Computed values

With r²SCAN+rVV10, we obtain for a neutral vacancy on the gallium sublattice in Ga2In4PAs5 in C2, monoclinic (36-atom cell, from the pure elements) (remark: doubtful) a formation enthalpy of 3.68 eV.
With DFT-HSE06, we obtain for a neutral Ru-on-Cu antisite in NbRu2Cu in P4/mmm (32-atom cell, from the pure elements) (remark: doubtful: it includes the strain energy of another functional's geometry) a formation enthalpy of -0.73 eV.